Calculated properties

Q: What does r²SCAN give for YPd₂Al (#194)?
A: The mass per unit volume is 7.26 g/cm^3, the decomposition energy (negative if stable) is -11 meV/atom and the D(EF) is 0.53 per eV per atom.

Q: What does r²SCAN give for the (110) surface of Cs2S3 (Cmc21)?
A: The surface formation energy is 0.15 J m⁻².

Task: estimate the r²SCAN result for Sr₃Sb₂O₆ (#2).
Answer: atomic volume 17.9 Å^3/atom

Task: estimate the G₀W₀@r²SCAN (with r²SCAN's spin-orbit coupling added) result for Bi2TiO5 (Cmc21).
Answer: calculated lowest direct G₀W₀ quasiparticle gap including SOC 4.03 eV and lowest direct bandgap relative to the fundamental bandgap (one-shot GW with spin-orbit interaction) 0.02 eV